Q: What does r²SCAN give for tetragonal CaLaPt₅Ge₂ (P4/mmm)?
A: The volume-normalized absorption cross section of a small nanosphere in water (400–700 nm) is 16 μm²/μm³ and the volume-normalized absorption cross section of a small nanosphere in water (700–1350 nm) is 3.7 μm²/μm³.

Q: What does r²SCAN give for orthorhombic CaNi₂Al (Pmmn)?
A: The volume-normalized absorption cross section of a small nanosphere in water (400–700 nm) is 22 μm²/μm³ and the volume-normalized absorption cross section of a small nanosphere in water (700–1350 nm) is 4.9 μm²/μm³.

Q: What does r²SCAN give for Sr2Cu2Sn3 (Cmcm)?
A: The volume-normalized absorption cross section of a small nanosphere in water (400–700 nm) is 15 μm²/μm³ and the volume-normalized absorption cross section of a small nanosphere in water (700–1350 nm) is 7.1 μm²/μm³.

Task: estimate the r²SCAN result for cubic Sc₂CoCu (Fm-3m).
Answer: volume-normalized absorption cross section of a small nanosphere in water (400–700 nm) 21 μm²/μm³ and volume-normalized absorption cross section of a small nanosphere in water (700–1350 nm) 7.1 μm²/μm³

Q: What does r²SCAN give for tetragonal Sc₂NbPd₉ (P4/mmm)?
A: The volume-normalized absorption cross section of a small nanosphere in water (400–700 nm) is 8.1 μm²/μm³ and the volume-normalized absorption cross section of a small nanosphere in water (700–1350 nm) is 1.9 μm²/μm³.

Q: What does r²SCAN give for hexagonal LaZnAsN (P6₃mc)?
A: The volume-normalized absorption cross section of a small nanosphere in water (400–700 nm) is 16 μm²/μm³ and the volume-normalized absorption cross section of a small nanosphere in water (700–1350 nm) is 11 μm²/μm³.

Q: What does r²SCAN give for Mg2RhGeSi (C2/m)?
A: The volume-normalized absorption cross section of a small nanosphere in water (400–700 nm) is 14 μm²/μm³ and the volume-normalized absorption cross section of a small nanosphere in water (700–1350 nm) is 6.4 μm²/μm³.

Task: estimate the r²SCAN result for ScZn4 (I4/mmm).
Answer: volume-normalized absorption cross section of a small nanosphere in water (400–700 nm) 18 μm²/μm³ and volume-normalized absorption cross section of a small nanosphere in water (700–1350 nm) 5.0 μm²/μm³